First-principles data

bare (111) face of rhodium, reaction MoCl5 → MoCl4* + Cl* at a full inhibitor layer of butanethiol (bound by BuSH → C4H9S* + ½ H2; 7.0 per nm²), less one molecule per cell,, 0.99 nm² cell / r2SCAN+rVV10 (remark: not checked against measurements; includes a rearrangement of the surface; r2SCAN+rVV10's magnetism here may be an artefact; the inhibitors move aside, over an unknown barrier; the reference layer relaxed to a lower form) / energy of the adsorbed products relative to the separated reactants -1.18 eV
amorphous Si3N4 with 4.3 F and 4.3 NH per nm², bis(ethylcyclopentadienyl)ruthenium adsorbed, 1.16 nm² cell / r2SCAN+rVV10 (remark: not checked against measurements; crowded by its periodic images; one patch of a glass that a learned potential made; the slab has a lower form) / molecular E_ads, negative for exothermic adsorption -0.87 eV
non-crystalline Al2O3 with 7.2 surface OH groups per square nanometer, reaction MoCl5 → MoCl4* + Cl* at a full inhibitor layer of phenylphosphonic acid (bound by PhPO3H2 + OH* → PC6H6O3* + H2O; 3.6 per nm²), 1.11 nm² cell / HSE06-D3(BJ)//r2SCAN+rVV10 (remark: not checked against measurements; a higher saddle may lie on the way; an unconfirmed saddle; one patch of a glass that a learned potential made; the slab has a lower form) / energy of the transition state with respect to the separated reactants 1.81 eV / surface reaction barrier starting from the adsorbed state 2.91 eV / increase in TS energy caused by the inhibitor, relative to the uninhibited surface, each at its best site 3.77 eV
bare Ru(0001), reaction Ru(tmm)(CO)3 → Ru(tmm)(CO)2* + CO* (Ru(tmm)(CO)3 = tricarbonyl(trimethylenemethane)ruthenium) at a full inhibitor layer of phenol (bound by phenol → C6H5O* + ½ H2; 2.5 per nm²), 1.57 nm² cell, gas at 10 Pa / transition-state theory on r2SCAN+rVV10 (remark: not checked against measurements; from a constrained structure, not a true saddle; the inhibitors move aside, over an unknown barrier; the top may be a constrained point on the way into the layer; with estimated vibrations) / activation energy for reaction out of the adsorbed state from the Arrhenius equation at 250 °C 1.50 eV / log10 A (s⁻¹), reaction from the adsorbed state, 250 °C 12.1 / log10 of the forward rate constant from the adsorbed state (s⁻¹) at 250 °C -2.4 / log10(k_−1/s⁻¹) for the reverse step at 250 °C -0.8 / lg(rf / s⁻¹) per site, reverse reaction excluded, T = 250 °C -10.8
bare (111) face of copper, reaction [C2H3O2]* + Hf(OiPr)4 → OiPr* + [C2H3O2]Hf(OiPr)3* (Hf(OiPr)4 = tetraisopropoxohafnium) at a full inhibitor layer of acetic acid (bound by AcOH → C2H3O2* + ½ H2; 6.7 per nm²), less one molecule per cell,, 1.48 nm² cell / r2SCAN+rVV10 (remark: an unconfirmed saddle) / Bader partial charge on the reacting Cu atom in the transition-state structure 0.27 e / Bader partial charge on the reacting Hf atom in the transition-state structure 2.72 e
amorphous WO3, OH coverage 4.1 nm⁻² (native WOx model), reaction O-H* + MoO2Cl2 → O-MoO2Cl* + HCl at a full inhibitor layer of 3-hexyne (bound by hexyne + H* → C6H11*; 2.7 per nm²), less one molecule per cell,, 1.46 nm² cell, gas at 10 Pa / transition-state theory on r2SCAN+rVV10 (remark: not checked against measurements; one patch of a glass that a learned potential made; the top may be a constrained point on the way into the layer; with estimated vibrations) / log10(net TOF / s⁻¹) at 250 °C, without competing reactions 0.9 / log10(net TOF / s⁻¹) at 400 °C, without competing reactions 0.6 / log10(net TOF / s⁻¹) at 550 °C, without competing reactions 0.4
bare Pt(111), reaction Ru(cymene)(chd) → Ru(chd)* + cymene* (Ru(cymene)(chd) = (1,3-cyclohexadiene)(p-cymene)ruthenium), 1.07 nm² cell, gas at 10 Pa / transition-state theory on rev-vdW-DF2//r2SCAN+rVV10 (remark: this method missed its lab check on sticking probabilities; crowded by its periodic images; from a constrained structure, not a true saddle; its electronic state is in doubt; the adsorbed molecule has a nearly broken bond; the product can fall back, so it assumes a further step that takes 1 s; with estimated vibrations) / log10(net TOF / s⁻¹) at 150 °C, without competing reactions 2.1 / log10(net TOF / s⁻¹) at 250 °C, without competing reactions 1.8 / log10(net TOF / s⁻¹) at 350 °C, without competing reactions 1.6 / log10(net TOF / s⁻¹) at 450 °C, without competing reactions 1.5
non-crystalline HfO2 with 6.7 surface OH groups per square nanometer, (cyclopentadienyl)indium adsorbed, 1.19 nm² cell, gas at 10 Pa / transition-state theory on optB88-vdW//r2SCAN+rVV10 (remark: not checked against measurements; one patch of a glass that a learned potential made) / lg θeq for molecular adsorption at 250 °C, with no reactions considered -3.7
4H-SiC(0001), with one H on each top Si atom, reaction Ru(tmm)(CO)3 → Ru(tmm)(CO)2* + CO (Ru(tmm)(CO)3 = tricarbonyl(trimethylenemethane)ruthenium), 0.98 nm² cell, gas at 10 Pa / transition-state theory on ωB97M-V//r2SCAN+rVV10 (remark: r2SCAN+rVV10 missed its lab check on sticking probabilities; on the hexagonally stacked one of this polytype's two terraces) / log10(net TOF / s⁻¹) at 150 °C, without competing reactions -19.3 / log10(net TOF / s⁻¹) at 250 °C, without competing reactions -15.4 / log10(net TOF / s⁻¹) at 350 °C, without competing reactions -12.7 / log10(net TOF / s⁻¹) at 450 °C, without competing reactions -10.7
non-crystalline SiO2 with 4.1 surface OH groups per square nanometer, reaction O-[C5H10F3Si]* + HfCl4 → O-HfCl3* + [C5H10F3Si]Cl at a full inhibitor layer of (dimethylamino)dimethyl(3,3,3-trifluoropropyl)silane (bound by SiMe2(C2H4CF3)(NMe2) + H* → SiC5H10F3* + C2H7N; 2.1 per nm²), 1.45 nm² cell / r2SCAN+rVV10 (remark: one patch of a glass that a learned potential made; the slab has a lower form) / Bader partial charge on the reacting O atom in the transition-state structure -1.58 e / Bader partial charge on the reacting Si atom in the transition-state structure 2.91 e / Bader partial charge on the reacting Hf atom in the transition-state structure 2.53 e / Bader partial charge on the reacting Cl atom in the transition-state structure -0.70 e
amorphous Ta2O5 (4.7 OH nm⁻²) after the ligand exchange O-H* + RuCpEt(CO)2 → O-Ru(C5H5)(CO)2* + C2H6, reaction Ru(C5H5)(CO)2* + H2 → RuH(CO)2* + CpH, 1.27 nm² cell / r2SCAN+rVV10 (remark: one patch of a glass that a learned potential made; the slab has a lower form) / Bader partial charge on the reacting Ru atom in the transition-state structure 0.79 e
hydroxylated m-ZrO2(-111) surface (4.5 bridging OH/nm²), reaction Si(nPr)(OMe)3 → Si(nPr)(OMe)2* + OMe* (with one of the surface's OH pulled off it and onto the Si; Si(nPr)(OMe)3 = trimethoxy(propyl)silane), 1.33 nm² cell / r2SCAN+rVV10 (remark: not checked against measurements) / energy of the adsorbed products relative to the separated reactants -1.87 eV
adsorbate-free (010) face of NiSi (Miller indices referred to the Pnma cell with b shortest), reaction C5H14NSi* → CH2* + C4H12NSi* at a full inhibitor layer of (dimethylamino)trimethylsilane (bound by SiMe3(NMe2) → SiC5H14N* + ½ H2; 0.9 per nm²), 1.13 nm² cell / rev-vdW-DF2//r2SCAN+rVV10 (remark: r2SCAN+rVV10 missed its lab check on layers' densities and losses; the products may lie far above their lowest places; the slab has a lower form) / ΔE_rxn (adsorbed products) 0.98 eV
TiN(111) with a full O layer on the sites of the next N layer and one third of the O terminated by H, versus amorphous SiO2 (4.1 OH/nm²), initial uptake of dimethylbis(methylcyclopentadienyl)hafnium with no inhibitor, precursor at 10 Pa / transition-state theory on r2SCAN+rVV10 (no better than guessing on published processes) (remark: this method missed its lab check on sticking probabilities; first steps on ideal surfaces, not a film's selectivity; one patch of a glass that a learned potential made; the slab has a lower form; this approach missed its lab check on selectivity; uptake on oxidised TiN may be too high) / log₁₀ of the uptake selectivity ratio, oxidized TiN over SiO2, at 150 °C -0.5 / log₁₀ of the uptake selectivity ratio, oxidized TiN over SiO2, at 250 °C -0.3 / log₁₀ of the uptake selectivity ratio, oxidized TiN over SiO2, at 350 °C -0.1
hydroxylated wurtzite ZnO(0001) (5.6 bridging OH/nm²), tetrakis(dimethylamido)hafnium adsorbed on a full inhibitor layer of (dimethylamino)trimethylsilane (bound by SiMe3(NMe2) + H* → SiC3H9* + C2H7N; 2.8 per nm²), 1.44 nm² cell / r2SCAN+rVV10 (remark: the polar slab has an unscreened field) / shortest N–H distance between the molecule and an inhibitor (N in the molecule, H in the inhibitor) 2.65 Å / Hf height of the precursor above the pristine layer's top heavy atom 4.2 Å / net molecular charge in the adsorbed state (Bader partitioning) 0.01 e
bare TiN(100), tricarbonyl(trimethylenemethane)ruthenium adsorbed on a full inhibitor layer of butanoic acid (bound by nPrCOOH → C4H7O2* + ½ H2; 5.6 per nm²), 1.78 nm² cell, gas at 10 Pa / transition-state theory on r2SCAN+rVV10 (remark: not checked against measurements; its electronic state is in doubt; with estimated vibrations) / lg θeq for molecular adsorption at 250 °C, with no reactions considered -9.9
bare (110) face of tungsten, reaction [C4H9S]* + WOCl4 → Cl* + [C4H9S]WOCl3 at a full inhibitor layer of butanethiol (bound by BuSH → C4H9S* + ½ H2; 6.1 per nm²), less one molecule per cell,, 1.48 nm² cell / rev-vdW-DF2//r2SCAN+rVV10 (remark: not checked against measurements; the reference layer relaxed to a lower form) / overall reaction energy, separated reactants to separated products 1.02 eV
bare Ta(110), inhibitor layer of butanethiol (bound by BuSH → C4H9S* + ½ H2), 1.23 nm² cell / rev-vdW-DF2//r2SCAN+rVV10 (remark: r2SCAN+rVV10 missed its lab check on layers' densities and losses) / saturation coverage, until sites run out or further molecules gain over 2.0 eV less than the first 6.5 molecules per nm²
bare (110) face of molybdenum, reaction MoO2Cl2 → MoO2Cl* + Cl* at a full inhibitor layer of phenylphosphonic acid (bound by PhPO3H2 → PC6H6O3* + ½ H2; 2.0 per nm²), 1.54 nm² cell, gas at 10 Pa / transition-state theory on optB88-vdW//r2SCAN+rVV10 (remark: not checked against measurements; an unconfirmed saddle; other bonds change too; the product can fall back, so it assumes a further step that takes 1 s; with estimated vibrations) / log10(net TOF / s⁻¹) at 250 °C, without competing reactions -7.1 / log10(net TOF / s⁻¹) at 400 °C, without competing reactions -5.5 / log10(net TOF / s⁻¹) at 550 °C, without competing reactions -5.2
bare Co(0001), reaction C6H17N2Si* → CH2* + C5H15N2Si* at a full inhibitor layer of bis(dimethylamino)dimethylsilane (bound by SiMe2(NMe2)2 → SiC6H17N2* + ½ H2; 0.7 per nm²), 1.47 nm² cell / transition-state theory on rev-vdW-DF2//r2SCAN+rVV10 (remark: r2SCAN+rVV10 missed its lab check on layers' densities and losses; faster ways of decomposing weren't searched; the product can fall back, so it assumes a further step that takes 1 s; the products may lie far above their lowest places; with estimated vibrations) / log10(net TOF / s⁻¹) at 150 °C, without competing reactions 1.7 / log10(net TOF / s⁻¹) at 250 °C, without competing reactions 1.2 / log10(net TOF / s⁻¹) at 350 °C, without competing reactions 0.9 / log10(net TOF / s⁻¹) at 450 °C, without competing reactions 0.7
disordered RuO2 on Ru(0001) with an OH density of 3.8 nm⁻² (ruthenium native-oxide model), reaction C2H3O2* → C2H3O* + O* at a full inhibitor layer of acetic acid (bound by AcOH + OH* → C2H3O2* + H2O; 3.8 per nm²), 1.57 nm² cell / rev-vdW-DF2//r2SCAN+rVV10 (remark: r2SCAN+rVV10 missed its lab check on layers' densities and losses; a lower path may exist; its electronic state is in doubt; one patch of a glass that a learned potential made) / Ea 1.95 eV
Si(100)-(2×1), with one NH2 and one H on each dimer, and every NH2 on the same side of the row, reaction N-H* + MoCl5 → N-MoCl4* + HCl at a full inhibitor layer of butanethiol (bound by BuSH + NH2* → C4H9S* + NH3; 3.4 per nm²), less one molecule per cell,, 1.18 nm² cell, gas at 10 Pa / transition-state theory on r2SCAN+rVV10 (remark: not checked against measurements; from a constrained structure, not a true saddle; the products lie above the transition state; with estimated vibrations) / log10 A (s⁻¹), reaction from the adsorbed state, 400 °C 11.7 / log10 of the forward rate constant from the adsorbed state (s⁻¹) at 400 °C 5.9
Ge(100)-(2×1), with one H on each dimer atom, reaction Ge-H* + MoCl5 → Ge-MoCl4* + HCl, 1.28 nm² cell / r2SCAN+rVV10 (remark: this method missed its lab check on barriers; an electron probably moves on adsorption) / surface reaction barrier starting from the adsorbed state 0.57 eV
wurtzite CoO(0001) with 5.7 bridging OH per nm² (a model of cobalt's native oxide), carrying the product of O-H* + Mo(NtBu)2(NMe2)2 → O-Mo(NtBu)2(NMe2)* + HNMe2, reaction Mo(NtBu)2(NMe2)* + H2 → MoH(NtBu)2* + HNMe2, 1.40 nm² cell, gas at 10 Pa / transition-state theory on optB88-vdW//r2SCAN+rVV10 (remark: not checked against measurements; the reference surface relaxed to a lower form; this method nearly closes the oxide's gap; with estimated vibrations) / log10(net TOF / s⁻¹) at 150 °C, without competing reactions -12.4 / log10(net TOF / s⁻¹) at 250 °C, without competing reactions -9.5 / log10(net TOF / s⁻¹) at 350 °C, without competing reactions -7.5 / log10(net TOF / s⁻¹) at 450 °C, without competing reactions -6.1